Calculated properties

Compound  Symmetry  System  Method  Average outward movement of the atoms coordinating the defect site [Å]  Maximum host-atom displacement [Å]
TaTi<sub>3</sub>Si<sub>4</sub>  Pmmm, orthorhombic  neutral Ti vacancy (site 1 of 3), supercell of 32 atoms  DFT-PBEsol  -0.069  0.108